r²SCAN predicts that the (100) Ag3 Ga1 K1 O12 Ta3 surface (P2_1/m) has a surface energy of 0.8 J/m^2.

HSE06 gives Al3 Cu2 Pd1 Rh1 Zn1 (P4mm) a computed E_g of 0.0 eV.

r²SCAN gives Hf2GeN4 (Fd-3m) a density of 9.48 g cm⁻³, an E_coh of 6.29 eV/atom and a D(E_F) of 0.077 per eV per atom.

r²SCAN predicts that Fe3 Mn1 N4 (P-4m2) has an enthalpy of formation of -0.2 eV/atom.

HSE06 gives Ba2(SO4)2·H2O (P3_1) (carriers: electrons) a m_e* (HSE06, lightest direction) of 0.59 m0, a m_e* (HSE06, heaviest direction) of 0.59 m0, an assured DOS mass m_d* for electrons from HSE06 of 0.57 m0, a N_v*K* (electrons, HSE06) of 1, an assured electron Fermi-surface complexity factor N_v*K* at the HSE06 level of 1 and a minimum vertical separation between the two lowest conduction bands near the CBM (HSE06) of 0.50 eV.

HSE06 gives SnB2O4 (Pbcn) a computed minimum direct band gap of 3.35 eV and a computed fundamental gap including spin–orbit effects of 3.33 eV.

r2SCAN+rVV10 predicts that the (13-41) F24 Os1 P8 Pt1 surface (R3m) (remark: perhaps lowered by a distortion) has a surface energy of 0.1 J/m^2.

r2SCANh gives Ag8 As7 O32 Si1 Sr7 Tl1 (Cm) an enthalpy of formation of -1.8 eV/atom.